Calculated properties

Task: estimate the r²SCAN result for TiNi$_{3}$ (P2$_{1}$/m).
Answer: shortest distance from Ni to another atom 2.466 Å